Relaxed structures from a DFT study of these cases:
- an N dangling bond (backed by two Ga and one Al) with added F near the interface of Si3N4 on the polar faces of Al0.25Ga0.75N
- an N dangling bond (backed by two Ga and one Al) near the interface of Si3N4 on the polar faces of Al0.25Ga0.75N

They can include metastable forms and reference structures, such as a clean host or a free molecule. Learned potentials proposed many of the starting structures, and made any amorphous part.

A periodic cell (Al20FGa55H20N146Si50, charge -2), relaxed in r2SCAN:
292
Lattice="11.4786 0 0 -0.4415 11.4701 0 -0.3003 -0.2072 23.7841" pbc="T T T"
N 0.023 6.619 0.546
N 10.109 1.256 0.698
N 9.152 4.397 0.702
N 7.503 10.412 0.656
N 6.952 2.004 0.837
N 3.79 2.723 0.838
N 0.743 3.516 0.85
N 6.06 5.022 0.775
N 4.25 11.093 0.8
N 8.291 7.353 0.938
N 5.218 8.05 0.898
N 2.092 8.909 0.859
N 10.541 9.662 0.907
N 3.08 5.814 0.976
N 1.608 0.441 1.064
Ga 6.583 0.229 1.277
Ga 8.717 2.482 1.269
Ga 10.116 7.844 1.343
Al 9.198 10.976 1.315
Al 0.341 1.687 1.419
Ga 5.644 3.186 1.406
Ga 10.929 4.855 1.396
Ga 7.814 5.569 1.437
Al 4.752 6.279 1.443
Ga 1.761 7.055 1.373
Ga 6.997 8.704 1.417
Ga 3.342 0.91 1.468
Ga 2.543 4.1 1.457
Ga 3.879 9.336 1.493
Al 0.805 10.199 1.451
N 6.522 0.183 3.297
N 0.332 1.768 3.337
N 8.75 2.528 3.303
N 10.941 4.845 3.321
N 10.083 7.833 3.314
N 9.185 10.924 3.251
N 3.481 0.965 3.418
N 5.625 3.326 3.373
N 2.551 4.062 3.418
N 7.798 5.547 3.374
N 4.808 6.333 3.374
N 1.712 7.115 3.383
N 6.927 8.633 3.376
N 3.872 9.32 3.424
N 0.838 10.073 3.364
Ga 1.665 0.45 3.914
Ga 10.056 1.241 3.938
Ga 6.964 1.995 3.889
Al 3.024 5.835 3.912
Ga 8.295 7.355 3.938
Ga 10.514 9.646 3.928
Ga 7.424 10.428 3.949
Ga 3.877 2.764 3.999
Ga 0.781 3.529 3.982
Ga 9.173 4.291 3.957
Al 6.067 5.057 3.97
Ga -0.056 6.605 3.994
Al 5.21 8.088 3.979
Al 2.117 8.856 4.003
Ga 4.347 11.146 4.002
N 1.677 0.46 5.905
N 10.074 1.226 5.907
N 6.959 1.95 5.892
N 3.873 2.756 5.947
N 0.757 3.552 5.943
N 9.233 4.307 5.917
N 6.087 5.044 5.862
N 2.982 5.847 5.852
N 8.31 7.367 5.896
N 5.181 8.132 5.875
N 2.15 8.851 5.909
N 10.515 9.652 5.891
N 7.398 10.454 5.917
N -0.049 6.558 5.954
N 4.357 11.129 5.974
Al 6.528 0.212 6.524
Ga 8.733 2.499 6.498
Ga 5.653 3.256 6.525
Ga 2.552 4.057 6.528
Al 10.962 4.805 6.53
Ga 7.854 5.566 6.488
Ga 4.758 6.326 6.506
Al 1.704 7.096 6.491
Ga 10.088 7.874 6.521
Ga 6.959 8.646 6.496
Al 3.883 9.368 6.509
Ga 0.812 10.146 6.544
Ga 9.187 10.915 6.536
Ga 3.439 0.96 6.554
Ga 0.364 1.738 6.553
N 6.521 0.215 8.434
N 10.976 4.793 8.428
N 7.809 5.559 8.431
N 1.712 7.095 8.385
N 6.93 8.626 8.447
N 3.911 9.33 8.407
N 3.409 1 8.527
N 0.402 1.702 8.534
N 8.738 2.504 8.452
N 5.616 3.286 8.492
N 2.597 4.01 8.493
N 4.813 6.319 8.474
N 10.088 7.91 8.472
N 0.831 10.189 8.525
N 9.194 10.913 8.496
Ga 9.18 4.314 9.023
Al 6.091 5.035 9.048
Ga -0.055 6.606 9.027
Ga 8.299 7.361 9.014
Al 5.208 8.092 9.027
Ga 10.069 1.236 9.103
Ga 6.963 1.998 9.088
Al 3.885 2.756 9.101
Ga 0.827 3.518 9.134
Ga 3.009 5.817 9.093
Ga 2.142 8.858 9.108
Ga 7.411 10.409 9.083
Ga 4.296 11.134 9.066
Al 1.703 0.452 9.165
Ga 10.543 9.692 9.188
N 9.18 4.318 10.948
N 6.116 5.003 10.944
N 8.331 7.382 10.924
N 5.2 8.09 10.914
N 3.89 2.764 11.002
N 2.955 5.845 11.041
N -0.029 6.645 10.952
N 7.417 10.412 11.046
N 4.252 11.048 11.009
N 1.671 0.451 11.088
N 10.052 1.297 11.05
N 7.024 1.98 11.06
N 0.807 3.497 11.137
N 2.171 8.804 11.078
N 10.545 9.754 11.211
Ga 10.953 4.869 11.529
Ga 6.452 0.168 11.601
Al 0.338 1.706 11.649
Al 8.771 2.583 11.57
Ga 5.656 3.228 11.633
Ga 7.848 5.624 11.589
Ga 4.774 6.279 11.563
Ga 10.085 7.901 11.611
Ga 6.972 8.597 11.568
Al 3.918 9.268 11.613
Ga 3.457 0.966 11.714
Al 1.658 7.072 11.681
Ga 2.595 4.06 11.79
Ga 9.117 11.026 11.761
Ga 0.936 10.114 11.871
H 0.212 1.511 13.224
H 3.666 1.11 13.283
N 6.094 0.019 13.434
N 8.921 2.952 13.372
N 10.781 5.202 13.454
N 8.065 5.776 13.504
N 5.01 6.122 13.456
N 9.982 7.817 13.502
N 6.976 8.291 13.452
N 1.384 7.148 13.552
N 4.057 8.694 13.557
N 5.577 3.145 13.725
N 2.954 4.292 13.658
N 9.017 -0.009 13.795
N 1.585 9.824 13.8
H 6.553 3.397 13.929
H -0.026 4.536 13.874
Si 9.136 4.567 13.937
Si 8.384 7.424 14.026
H 4.249 9.628 13.958
Si -0.224 6.842 14.129
Si 5.489 7.63 14.061
Si 4.559 4.667 14.213
H 0.462 2.662 14.293
Si 2.382 8.336 14.324
H 9.327 10.974 14.346
Si 5.624 1.349 14.477
Si 8.843 1.721 14.549
Si 6.957 11.175 14.502
N 0.562 3.403 14.997
Si 2.182 3.915 15.13
Si 0.906 10.598 15.095
N 7.276 1.387 15.152
N 1.542 0.802 15.344
N 10.678 10.639 15.483
N 9.195 4.311 15.602
N 10.117 1.841 15.712
N 3.385 2.751 15.698
N 8.452 7.859 15.729
N 4.67 0.477 15.779
N 5.687 7.672 15.768
N 6.591 10.182 15.811
N 4.718 4.851 15.936
N -0.394 6.793 15.875
Si 10.622 3.459 16.023
N 2.806 8.041 16.006
Si -0.094 0.8 16.093
Si 3.029 1.189 16.131
H 9.034 5.102 16.213
N 1.953 5.261 16.262
Si 7.034 8.598 16.353
N 1.271 10.013 16.731
Si 4.563 3.357 16.832
Si 9.794 7.586 16.769
Si 4.369 7.939 16.767
Si 5.278 10.873 16.819
H 6.455 2.073 16.96
Si 0.492 5.757 17.022
Si 3.454 5.405 17.061
Si -0.387 10.2 17.128
N 4.224 9.588 17.382
N 11.068 4.227 17.455
Si 2.494 9.169 17.459
N 5.714 2.385 17.591
H 6.801 6.048 17.7
N -0.157 0.327 17.79
N 2.586 1.373 17.766
N 10.287 8.921 17.786
N 3.528 4.014 18.045
N 9.383 6.44 17.962
N 4.057 6.708 17.961
N 6.818 0.118 18.074
N 7.063 8.763 18.057
H 2.028 0.643 18.184
H 8.708 2.182 18.25
N 0.58 6.751 18.457
Si 7.903 6.012 18.674
N 9.569 2.224 18.787
Si 2.72 2.741 18.785
Si 10.022 3.894 18.881
Si 7.314 10.356 18.862
Si 5.874 1.284 19.049
Si 10.32 0.736 19.184
N 8.337 4.446 19.207
N 2.089 8.852 19.179
Si 10.542 6.521 19.263
N 8.958 10.7 19.31
Si 10.063 9.324 19.495
Si 4.272 6.284 19.702
Si 6.484 8.142 19.657
N 1.385 3.081 19.805
Si 1.592 7.279 19.799
N 4.986 -0.08 19.862
N 3.893 2.254 19.921
N 10.918 4.959 19.923
N 5.416 4.885 20.035
N 2.553 5.873 20.131
N 7.473 6.842 20.133
N 9.851 7.795 20.198
N 4.867 7.892 20.175
N 2.135 0.34 20.318
N 6.427 2.466 20.265
Si 7.108 4.049 20.314
N 6.613 9.727 20.281
N -0.049 9.916 20.4
Si 1.69 10.084 20.416
Si 1.13 4.664 20.469
Si 4.906 3.349 20.632
Si 3.759 0.713 20.666
N 10.964 1.101 20.747
Si 4.85 9.748 20.717
Si 1.093 1.625 20.82
H -0.411 10.726 20.913
Si 8.653 7.348 21.372
N 0.671 7.358 21.41
H 0.126 8.22 21.372
N 3.077 9.89 21.53
H 7.646 0.823 21.762
N 8.385 0.214 22.111
N 7.338 4.304 22.057
N 0.762 4.807 22.187
N 9.543 5.969 22.212
N 4.025 0.935 22.346
N 4.474 3.63 22.273
N 8.106 8.599 22.334
Si 9.89 1.037 22.441
N 1.627 2.268 22.365
N 10.119 2.944 22.441
H 5.449 6.119 22.398
N 5.425 10.097 22.366
Si -0.186 6.212 22.502
Si 7.205 10.058 22.505
Si 8.962 4.33 22.707
F 10.439 11.207 22.725
Si 5.747 4.732 22.804
Si 3.948 10.804 22.833
Si 3.368 2.4 22.898
Si 0.337 3.312 22.895
H 1.853 8.696 23.62
H 7.973 7.354 23.702
H 4.91 7.908 23.66
H 10.223 9.474 23.669

A periodic cell (Al20FGa55H20N146Si50, charge -2), relaxed in r2SCAN:
292
Lattice="11.4786 0 0 -0.4415 11.4701 0 -0.3003 -0.2072 23.7841" pbc="T T T"
N 10.231 1.213 0.466
N 0.067 6.627 0.551
N 7.573 10.398 0.561
N 9.178 4.421 0.69
N 6.997 2.007 0.804
N 3.822 2.738 0.837
N 0.749 3.533 0.838
N 6.092 5.037 0.78
N 2.136 8.906 0.831
N 10.6 9.672 0.804
N 4.29 11.114 0.796
N 8.355 7.336 0.915
N 5.225 8.049 0.892
N 1.656 0.427 0.951
N 3.109 5.812 0.958
Ga 6.647 0.212 1.201
Ga 8.758 2.491 1.197
Al 9.243 10.953 1.206
Al 0.415 1.682 1.338
Ga 10.172 7.857 1.321
Ga 7.025 8.698 1.306
Ga 3.376 0.917 1.443
Ga 5.683 3.189 1.388
Ga 10.954 4.878 1.398
Al 4.774 6.285 1.444
Ga 1.806 7.062 1.367
Al 0.855 10.195 1.396
Ga 2.572 4.108 1.454
Ga 7.835 5.563 1.464
Ga 3.915 9.349 1.47
N 6.56 0.178 3.242
N 8.805 2.519 3.228
N 9.227 10.933 3.158
N 0.367 1.756 3.263
N 10.969 4.849 3.313
N 10.114 7.843 3.281
N 6.962 8.627 3.31
N 0.87 10.08 3.313
N 3.5 0.964 3.389
N 5.661 3.32 3.352
N 2.576 4.062 3.406
N 7.827 5.543 3.38
N 4.832 6.329 3.368
N 1.741 7.118 3.37
N 3.9 9.324 3.401
Ga 7.005 1.983 3.844
Ga 1.693 0.447 3.902
Ga 10.096 1.23 3.896
Ga 9.205 4.281 3.939
Al 3.048 5.836 3.91
Ga 8.319 7.366 3.916
Al 5.245 8.092 3.948
Ga 10.545 9.657 3.888
Ga 7.46 10.42 3.888
Ga 3.906 2.76 3.98
Ga 0.805 3.518 3.956
Al 6.088 5.052 3.964
Ga -0.029 6.613 3.982
Al 2.147 8.862 3.98
Ga 4.384 11.148 3.967
N 6.105 5.038 5.85
N 2.999 5.845 5.841
N 5.204 8.132 5.847
N 1.696 0.457 5.881
N 10.098 1.218 5.863
N 6.987 1.943 5.852
N 3.894 2.75 5.925
N 0.775 3.542 5.915
N 9.252 4.295 5.893
N -0.031 6.557 5.936
N 8.329 7.365 5.872
N 2.167 8.852 5.885
N 10.534 9.652 5.852
N 7.425 10.449 5.868
N 4.382 11.129 5.942
Al 6.554 0.206 6.495
Ga 3.462 0.955 6.538
Ga 0.381 1.731 6.538
Ga 8.755 2.486 6.478
Ga 5.677 3.246 6.507
Ga 2.571 4.051 6.513
Al 10.981 4.799 6.511
Ga 7.873 5.561 6.47
Ga 4.778 6.326 6.492
Al 1.722 7.096 6.481
Ga 10.105 7.875 6.504
Ga 6.979 8.648 6.476
Al 3.903 9.368 6.487
Ga 0.828 10.141 6.529
Ga 9.205 10.91 6.512
N 6.536 0.207 8.408
N 8.751 2.489 8.428
N 10.988 4.785 8.407
N 7.82 5.549 8.412
N 1.721 7.093 8.373
N 6.937 8.624 8.427
N 3.919 9.327 8.387
N 3.421 0.99 8.509
N 0.41 1.693 8.513
N 5.63 3.274 8.473
N 2.61 4.002 8.476
N 4.822 6.314 8.457
N 10.096 7.907 8.451
N 0.836 10.183 8.505
N 9.204 10.905 8.473
Ga 9.19 4.3 9.006
Al 6.098 5.026 9.034
Ga -0.048 6.601 9.015
Ga 8.306 7.355 8.999
Al 5.213 8.087 9.015
Ga 10.079 1.224 9.098
Ga 6.976 1.986 9.08
Al 3.897 2.747 9.09
Ga 0.839 3.509 9.122
Ga 3.018 5.812 9.085
Ga 2.149 8.857 9.102
Ga 7.421 10.403 9.079
Ga 4.311 11.127 9.057
Al 1.712 0.443 9.152
Ga 10.55 9.686 9.184
N 9.181 4.294 10.927
N 6.108 4.992 10.93
N -0.034 6.637 10.937
N 8.323 7.371 10.906
N 5.189 8.081 10.902
N 10.058 1.281 11.044
N 3.896 2.752 10.991
N 2.954 5.838 11.033
N 7.418 10.403 11.044
N 4.26 11.04 11.002
N 1.671 0.439 11.07
N 7.029 1.968 11.053
N 0.813 3.485 11.119
N 2.164 8.805 11.072
N 10.541 9.743 11.206
Ga 10.954 4.854 11.509
Ga 6.455 0.159 11.615
Al 0.345 1.694 11.643
Al 8.776 2.564 11.575
Ga 5.659 3.216 11.632
Ga 7.848 5.603 11.564
Ga 4.774 6.27 11.568
Ga 10.073 7.889 11.609
Ga 6.961 8.584 11.56
Al 3.911 9.26 11.61
Ga 3.455 0.955 11.707
Al 1.653 7.068 11.674
Ga 2.602 4.049 11.784
Ga 9.116 11.015 11.78
Ga 0.925 10.111 11.887
H 0.236 1.494 13.219
H 3.63 1.084 13.275
N 8.931 2.924 13.378
N 10.771 5.178 13.42
N 6.937 8.269 13.435
N 6.102 0.021 13.453
N 8.041 5.733 13.47
N 4.991 6.12 13.466
N 1.362 7.155 13.537
N 9.939 7.786 13.495
N 4.018 8.701 13.557
N 5.587 3.135 13.731
N 2.968 4.261 13.652
N 9.022 -0.017 13.82
N 1.522 9.837 13.829
H 6.563 3.389 13.928
H -0.036 4.517 13.854
Si 9.131 4.548 13.925
Si 8.332 7.38 14.008
H 4.217 9.632 13.961
Si -0.247 6.817 14.106
Si 5.45 7.637 14.072
Si 4.565 4.654 14.223
H 0.456 2.645 14.311
Si 2.333 8.355 14.334
H 9.345 10.979 14.393
Si 5.641 1.346 14.508
Si 6.963 11.167 14.529
Si 8.857 1.712 14.579
N 0.558 3.408 14.99
Si 2.184 3.899 15.121
Si 0.845 10.607 15.143
N 7.284 1.381 15.186
N 1.532 0.806 15.405
N 10.626 10.703 15.506
N 9.197 4.317 15.593
N 3.388 2.738 15.712
N 8.354 7.747 15.703
N 4.682 0.475 15.815
N 10.112 1.857 15.77
N -0.42 6.722 15.826
N 5.627 7.704 15.782
N 6.591 10.173 15.842
Si 10.625 3.476 16.032
N 4.731 4.835 15.953
N 2.758 8.086 16.019
Si -0.105 0.806 16.177
Si 3.026 1.181 16.165
H 9.026 5.111 16.198
N 1.974 5.263 16.226
Si 7.013 8.573 16.38
Si 9.756 7.576 16.691
Si 4.308 7.977 16.777
N 1.18 10.013 16.774
Si 4.553 3.346 16.856
Si 5.284 10.86 16.86
H 6.45 2.076 16.964
Si 0.514 5.768 16.978
Si 3.455 5.408 17.056
Si -0.521 10.136 17.167
N 4.176 9.611 17.43
N -0.382 4.228 17.463
Si 2.417 9.209 17.503
N 5.714 2.37 17.611
N 10.118 8.868 17.625
N 2.578 1.381 17.805
H 6.789 6.102 17.821
N -0.201 0.296 17.872
N 9.394 6.407 17.923
N 4.026 6.726 17.961
N 6.896 0.101 18.127
N 3.503 4.019 18.054
N 7.03 8.781 18.101
H 2.01 0.647 18.205
N 0.669 6.807 18.373
H 8.802 2.201 18.471
Si 7.957 6.039 18.715
Si 2.661 2.765 18.803
Si 10.082 3.964 18.921
Si 7.404 10.339 18.919
Si 5.944 1.28 19.047
N 9.677 2.264 18.988
Si 10.603 6.68 19.12
N 8.357 4.458 19.241
Si 10.363 0.714 19.302
N 1.977 8.93 19.268
N 9.011 10.719 19.518
Si 4.263 6.311 19.692
Si 6.499 8.148 19.696
N 4.974 -0.021 19.829
N 1.283 3.077 19.816
Si 1.591 7.303 19.817
N 10.953 5.11 19.894
N 3.786 2.341 20.003
N 5.425 4.922 20.032
N 2.556 5.881 20.123
N 7.572 6.914 20.191
N 4.873 7.92 20.175
N 10.046 7.871 20.161
N 2.104 0.35 20.337
N 6.401 2.495 20.266
Si 7.106 4.074 20.316
N 6.676 9.725 20.374
Si 1.111 4.707 20.453
Si 3.74 0.766 20.648
Si 4.887 3.391 20.629
Si 9.863 9.527 20.557
Si 1.675 10.104 20.575
Si 4.838 9.816 20.736
Si 1.108 1.644 20.897
N 10.978 1.026 21.003
N 0.007 9.935 21.121
Si 8.846 7.397 21.299
N 0.786 7.36 21.486
H 7.621 0.876 21.601
H 0.337 8.28 21.557
N 3.111 9.928 21.572
H -0.12 10.773 21.685
N 8.811 9.093 21.898
N 8.354 0.346 22.073
N 7.342 4.358 22.057
N 0.774 4.831 22.177
N 9.574 6.059 22.243
N 3.995 0.983 22.334
N 4.498 3.67 22.285
Si 7.217 10.011 22.325
N 5.447 10.314 22.31
Si 9.756 1.3 22.374
N 1.644 2.322 22.398
N 10.09 3.083 22.391
H 5.424 6.15 22.409
Si -0.123 6.252 22.511
F 6.736 8.25 22.638
Si 8.953 4.433 22.699
Si 5.753 4.776 22.807
Si 3.972 10.883 22.834
Si 3.388 2.452 22.896
Si 0.348 3.367 22.892
H 1.907 8.674 23.593
H 10.258 9.416 23.56
H 8.003 7.119 23.685
H 4.93 7.875 23.653

A periodic cell (Al20FGa55H20N146Si50, charge -1, net moment 1 μB), relaxed in r2SCAN:
292
Lattice="11.4786 0 0 -0.4415 11.4701 0 -0.3003 -0.2072 23.7841" pbc="T T T"
N 0.022 6.618 0.541
N 7.518 10.414 0.621
N 10.114 1.263 0.669
N 9.148 4.406 0.704
N 6.952 2.005 0.825
N 3.788 2.723 0.84
N 0.74 3.519 0.848
N 6.058 5.022 0.772
N 4.244 11.094 0.804
N 8.29 7.351 0.91
N 5.213 8.051 0.886
N 2.09 8.906 0.856
N 10.542 9.65 0.895
N 1.6 0.434 1.029
N 3.079 5.813 0.959
Ga 6.57 0.24 1.29
Ga 8.715 2.483 1.27
Ga 10.127 7.835 1.348
Al 9.215 10.982 1.306
Al 0.347 1.688 1.412
Ga 5.641 3.184 1.41
Ga 10.93 4.852 1.403
Al 4.746 6.278 1.444
Ga 1.765 7.053 1.377
Ga 6.987 8.701 1.399
Ga 3.327 0.912 1.473
Ga 2.543 4.104 1.461
Ga 7.805 5.557 1.456
Ga 3.873 9.334 1.497
Al 0.809 10.197 1.454
N 9.185 10.924 3.233
N 6.523 0.181 3.289
N 0.334 1.765 3.327
N 8.751 2.527 3.294
N 10.94 4.844 3.322
N 10.079 7.832 3.304
N 3.475 0.964 3.415
N 5.626 3.324 3.37
N 2.55 4.064 3.416
N 7.796 5.548 3.377
N 4.806 6.332 3.369
N 1.71 7.114 3.379
N 6.931 8.632 3.351
N 3.872 9.319 3.421
N 0.838 10.075 3.361
Ga 1.663 0.45 3.93
Ga 10.058 1.241 3.939
Ga 6.966 1.996 3.896
Al 3.023 5.835 3.921
Ga 8.293 7.356 3.945
Ga 10.514 9.647 3.927
Ga 7.427 10.426 3.947
Ga 3.875 2.763 4.002
Ga 0.781 3.526 3.985
Ga 9.174 4.288 3.963
Al 6.062 5.055 3.975
Ga -0.056 6.604 3.998
Al 5.211 8.087 3.977
Al 2.117 8.855 4.005
Ga 4.344 11.145 4.004
N 1.676 0.46 5.909
N 10.074 1.225 5.902
N 6.96 1.949 5.889
N 3.873 2.755 5.945
N 0.757 3.551 5.941
N 9.233 4.306 5.916
N 6.087 5.043 5.863
N 2.982 5.848 5.853
N 8.309 7.368 5.894
N 5.185 8.133 5.869
N 2.15 8.851 5.907
N 10.514 9.651 5.885
N 7.399 10.453 5.908
N -0.05 6.559 5.952
N 4.358 11.13 5.97
Al 6.529 0.211 6.526
Ga 8.734 2.497 6.502
Ga 5.653 3.256 6.529
Ga 2.552 4.057 6.532
Al 10.963 4.805 6.533
Ga 7.853 5.566 6.492
Ga 4.759 6.327 6.51
Al 1.704 7.096 6.496
Ga 10.088 7.874 6.525
Ga 6.959 8.647 6.501
Al 3.884 9.367 6.511
Ga 0.812 10.144 6.549
Ga 9.188 10.915 6.538
Ga 3.44 0.96 6.559
Ga 0.364 1.738 6.559
N 6.523 0.214 8.433
N 10.977 4.793 8.429
N 7.81 5.559 8.432
N 1.712 7.095 8.387
N 6.931 8.627 8.447
N 3.913 9.33 8.407
N 3.411 0.999 8.529
N 0.403 1.702 8.535
N 8.739 2.503 8.452
N 5.618 3.285 8.493
N 2.598 4.009 8.494
N 4.814 6.32 8.475
N 10.089 7.91 8.472
N 0.831 10.189 8.526
N 9.195 10.913 8.495
Ga 9.181 4.314 9.027
Ga -0.054 6.606 9.031
Ga 8.3 7.361 9.019
Al 5.21 8.093 9.031
Ga 10.071 1.236 9.107
Ga 6.965 1.997 9.091
Al 3.886 2.756 9.104
Ga 0.828 3.518 9.138
Al 6.093 5.035 9.05
Ga 3.01 5.817 9.095
Ga 2.144 8.858 9.111
Ga 7.413 10.409 9.086
Ga 4.298 11.133 9.069
Al 1.704 0.453 9.168
Ga 10.544 9.692 9.191
N 6.117 5.003 10.947
N 8.332 7.383 10.928
N 5.203 8.091 10.918
N 3.892 2.764 11.005
N 9.181 4.318 10.951
N 2.958 5.845 11.044
N -0.028 6.646 10.955
N 7.419 10.412 11.048
N 4.255 11.049 11.012
N 1.674 0.453 11.093
N 10.055 1.297 11.053
N 7.026 1.979 11.063
N 0.809 3.498 11.139
N 2.174 8.804 11.079
N 10.547 9.754 11.213
Ga 10.955 4.869 11.529
Ga 6.455 0.168 11.604
Al 8.772 2.583 11.574
Ga 5.659 3.228 11.633
Ga 7.849 5.624 11.592
Ga 4.776 6.279 11.565
Ga 10.086 7.902 11.614
Ga 6.974 8.599 11.572
Al 3.92 9.268 11.615
Ga 3.462 0.967 11.717
Al 0.34 1.707 11.653
Al 1.66 7.072 11.681
Ga 2.598 4.06 11.79
Ga 9.119 11.027 11.761
Ga 0.937 10.115 11.869
H 0.212 1.515 13.23
H 3.686 1.113 13.288
N 6.097 0.013 13.438
N 8.921 2.952 13.378
N 10.784 5.202 13.456
N 8.067 5.779 13.509
N 5.014 6.123 13.46
N 9.984 7.82 13.508
N 6.978 8.296 13.46
N 1.387 7.147 13.555
N 4.059 8.694 13.563
N 5.582 3.144 13.727
N 2.961 4.289 13.661
N 9.018 -0.008 13.8
N 1.587 9.824 13.803
H 6.559 3.393 13.929
H -0.022 4.537 13.873
Si 9.137 4.568 13.938
Si 8.386 7.426 14.028
H 4.251 9.63 13.959
Si -0.221 6.842 14.127
Si 5.492 7.631 14.063
Si 4.566 4.665 14.213
H 0.464 2.664 14.293
Si 2.384 8.336 14.323
H 9.329 10.974 14.348
Si 5.623 1.347 14.474
Si 6.96 11.175 14.506
Si 8.843 1.721 14.553
N 0.568 3.401 15.002
Si 2.188 3.911 15.129
Si 0.908 10.6 15.094
N 7.275 1.386 15.159
N 1.544 0.804 15.347
N 10.68 10.642 15.489
N 9.201 4.315 15.605
N 10.116 1.843 15.721
N 3.392 2.748 15.704
N 8.453 7.863 15.737
N 4.674 0.474 15.787
N 5.69 7.673 15.774
N 6.597 10.188 15.825
N 4.728 4.848 15.939
N -0.388 6.793 15.877
Si 10.627 3.46 16.022
N 2.807 8.042 16.011
Si -0.092 0.803 16.095
Si 3.032 1.186 16.131
H 9.048 5.112 16.208
N 1.961 5.258 16.265
Si 7.034 8.602 16.355
N 1.275 10.016 16.734
Si 4.574 3.353 16.833
Si 9.801 7.588 16.764
Si 4.369 7.939 16.767
Si 5.278 10.872 16.824
H 6.464 2.067 16.964
Si 0.501 5.756 17.017
Si 3.464 5.401 17.059
Si -0.382 10.203 17.127
N 4.229 9.585 17.391
N 11.072 4.226 17.459
Si 2.498 9.172 17.456
N 5.725 2.379 17.596
H 6.799 6.048 17.684
N -0.154 0.326 17.799
N 2.584 1.368 17.767
N 10.292 8.922 17.789
N 9.386 6.445 17.962
N 4.065 6.705 17.966
N 6.82 0.108 18.102
N 3.539 4.013 18.05
N 7.057 8.77 18.073
H 2.008 0.646 18.175
H 8.729 2.173 18.243
N 0.588 6.75 18.458
Si 7.907 5.993 18.648
N 9.575 2.221 18.804
Si 2.729 2.736 18.779
Si 10.029 3.89 18.88
Si 7.335 10.36 18.876
Si 5.867 1.288 19.057
Si 10.333 0.739 19.195
N 8.338 4.439 19.202
N 2.095 8.853 19.183
Si 10.552 6.515 19.253
N 8.968 10.701 19.332
Si 10.077 9.329 19.488
Si 6.479 8.126 19.644
Si 4.267 6.273 19.697
N 1.406 3.08 19.817
Si 1.598 7.281 19.797
N 4.994 -0.106 19.878
N 3.927 2.232 19.895
N 10.916 4.959 19.929
N 5.419 4.882 20.037
N 2.554 5.873 20.136
N 7.466 6.824 20.118
N 9.855 7.797 20.193
N 4.87 7.893 20.182
N 2.138 0.339 20.323
N 6.435 2.462 20.278
Si 7.111 4.044 20.312
N 6.648 9.696 20.32
N -0.045 9.913 20.407
Si 1.69 10.083 20.415
Si 1.136 4.665 20.47
Si 4.911 3.344 20.633
Si 3.764 0.706 20.663
Si 4.823 9.727 20.736
N 10.968 1.105 20.769
Si 1.099 1.626 20.83
H -0.41 10.72 20.925
Si 8.66 7.299 21.308
N 0.673 7.363 21.408
H 0.139 8.233 21.373
N 3.066 9.877 21.544
H 7.603 0.916 21.739
N 8.324 0.291 22.101
N 7.336 4.316 22.055
N 0.755 4.814 22.185
N 9.526 6.006 22.219
N 7.993 8.665 22.17
N 4.012 0.941 22.344
N 4.467 3.63 22.268
Si 9.867 1.053 22.442
N 1.622 2.275 22.372
N 10.109 2.965 22.435
H 5.443 6.121 22.396
N 5.4 10.126 22.366
Si -0.175 6.226 22.504
Si 7.14 10.18 22.53
Si 8.951 4.33 22.715
F 10.302 11.125 22.683
Si 5.739 4.733 22.803
Si 3.916 10.816 22.842
Si 3.359 2.405 22.904
Si 0.331 3.321 22.896
H 4.887 7.897 23.648
H 1.853 8.692 23.617
H 7.946 7.168 23.676
H 10.281 9.491 23.66
